DFT results

VSiC2 (#156), Si_{C}^{0} (next to 4 V), 32-atom cell, from the pure elements by LAK (remark: doubtful: it includes the strain energy of another functional's geometry) => energy of formation 3.32 eV
alpha-quartz GeO2 (P3121), neutral Cu interstitial, 27-atom cell, Ge-rich by PBE (remark: doubtful: it includes the strain energy of another functional's geometry) => energy of formation 2.57 eV
MgCd4Se3Te2 (#8), Va_{Se}^{0} (next to 4 Cd), 30-atom cell, from the pure elements by r2SCAN => energy of formation 3.04 eV
GaAl2BN4 (#6), Va_{B}^{0}, 32-atom cell, from the pure elements by rev-vdW-DF2 (remark: doubtful: a reported test of magnetic order or of stability may not show what is said of it) => energy of formation 4.36 eV
Li2ZrTeO6 (#146), Va_{Li}^{0} (site 1 of 2), 40-atom cell, from the pure elements by MACE-MPA-0 (machine-learned potential) => energy of formation 3.79 eV
ordered GaSe0.625S0.375 (#156), Va_{Ga}^{0} (site 1 of 8), 48-atom cell, from the pure elements by r²SCAN+rVV10 => energy of formation 3.62 eV
MoSi2-type Hf2Cu (I4/mmm), neutral O interstitial, 27-atom cell, Hf-rich by PBE (remark: doubtful: it includes the strain energy of another functional's geometry) => energy of formation -4.32 eV
TaCo2 (R-3m), neutral Ta-on-Co antisite (site 1 of 2), under +1% of biaxial strain in the (111) plane, 24-atom cell, Co-rich by PBE (remark: doubtful: it includes the strain energy of another functional's geometry) => energy of formation 1.79 eV
wurtzite CdS, S_{i}^{0}, 36-atom cell, Cd-rich by MACE-MPA-0 (machine-learned potential) (remark: doubtful) => energy of formation 2.66 eV
LaYAl2O6 (#155), Va_{O}^{0} (5-fold site), 40-atom cell, from the pure elements by PBE => energy of formation 6.25 eV
ordered CoGe0.25Si0.75 (#146), Co_{Ge}^{0}, 32-atom cell, from the pure elements by PET-OMat-S (machine-learned potential) => energy of formation 0.89 eV
AlN (F-43m), neutral N interstitial, 54-atom cell, Al-rich by r2SCAN (remark: doubtful: it includes the strain energy of another functional's geometry) => energy of formation 8.43 eV
HfNbS4 (P-3m1), neutral Li interstitial, 24-atom cell, from the pure elements by rev-vdW-DF2 => energy of formation -1.78 eV
Hf2SeTe3 (P3m1), neutral Te vacancy (site 3 of 3), 24-atom cell, from the pure elements by SevenNet-0 (machine-learned potential) (remark: doubtful: it includes the strain energy of another functional's geometry) => energy of formation 1.54 eV
GaAlNP (#25), Va_{Al}^{0}, 32-atom cell, from the pure elements by PBEsol => energy of formation 3.64 eV
In2AlSbAs2 (#156), Al_{Sb}^{0}, 24-atom cell, from the pure elements by PET-OMat-S (machine-learned potential) => energy of formation 1.11 eV
TaSiC2 (#160), Si_{Ta}^{0}, 28-atom cell, from the pure elements by AM05 (remark: doubtful: it includes the strain energy of another functional's geometry) => energy of formation 0.24 eV
ZrTa2Si6 (C222), neutral Si vacancy (10-fold site), 36-atom cell, from the pure elements by vdW-DF (remark: doubtful: it includes the strain energy of another functional's geometry) => energy of formation 1.93 eV
Ti3WCN (#44), H_{i}^{0}, 30-atom cell, from the pure elements by r²SCAN+SOC (remark: doubtful: it includes the strain energy of another functional's geometry) => energy of formation -0.47 eV
2H-MoS2 (#194), H_{i}^{0}, under +2.4% of biaxial strain in the (0001) plane, 24-atom cell, Mo-rich by LDA (remark: doubtful: it includes the strain energy of another functional's geometry) => energy of formation 1.20 eV
Ga3AlO6 (Cm), neutral Al-on-Ga antisite (site 1 of 3), 30-atom cell, from the pure elements by LDA (remark: doubtful: it includes the strain energy of another functional's geometry) => energy of formation -2.79 eV
Ta2Si (#140), Va_{Si}^{0}, 24-atom cell, Si-rich by SevenNet-0 (machine-learned potential) => energy of formation 2.87 eV
LiO (#189), Va_{Li}^{0} (site 1 of 2), 36-atom cell, Li-rich by PBE (remark: doubtful: it includes the strain energy of another functional's geometry) => energy of formation 3.10 eV
BiSb3Te6 (#8), Va_{Te}^{0} (site 2 of 6), 30-atom cell, from the pure elements by optB88-vdW => energy of formation 1.56 eV
Li2TaSbO6 (#146), Va_{O}^{0} (site 2 of 2), 40-atom cell, from the pure elements by LDA (remark: doubtful) => energy of formation 4.38 eV
SrGa2H2 (#164), Va_{Sr}^{0}, 30-atom cell, from the pure elements by r²SCAN+D4 (remark: doubtful: it includes the strain energy of another functional's geometry) => energy of formation 4.04 eV
ordered NbS0.5Se1.5 (#156), B_{i}^{0}, 24-atom cell, from the pure elements by r²SCAN+D3(BJ) => energy of formation 0.44 eV
YPtGa3 (#119), Va_{Pt}^{0}, 25-atom cell, from the pure elements by LDA (remark: doubtful: it includes the strain energy of another functional's geometry) => energy of formation 2.03 eV
MoVS2Se2 (#156), Va_{S}^{0} (next to 3 Mo), 24-atom cell, from the pure elements by PBE+D3(BJ) => energy of formation 3.52 eV
WMoS3Se (#156), O_{i}^{0}, 24-atom cell, from the pure elements by PBE+D3(BJ) => energy of formation 1.63 eV
Ga2S2Te (I41md), neutral S vacancy, 30-atom cell, from the pure elements by BLYP (remark: doubtful: it includes the strain energy of another functional's geometry) => energy of formation 1.77 eV
ordered Sn0.2Si0.8C (#119), Va_{C}^{0} (site 1 of 3), 50-atom cell, from the pure elements by r2SCAN => energy of formation 4.93 eV